DFT results

At the hybrid DFT (HSE06) level, an O vacancy near the interface of SiO2 on Si3N4 (model 2) (0.6 Å into the amorphous SiO2 from interface 1, at a site bonded to 2 Si) (remark: one site in one model; a metastable level; this method missed its lab check) shows a trap energy E_T − E_V for the +2/+1 transition, with respect to the a-Si3N4 valence band of 0.83 eV, an E_C − E_t (+2/+1, a-Si3N4) of 3.61 eV, a trap energy E_T − E_V for the +2/+1 transition, with respect to the a-SiO2 valence band of 3.57 eV, an E_C − E_t (+2/+1, a-SiO2) of 3.90 eV, a trap energy E_T − E_V for the +1/0 transition, with respect to the a-Si3N4 valence band of 0.64 eV and an E_C − E_t (+1/0, a-Si3N4) of 3.81 eV.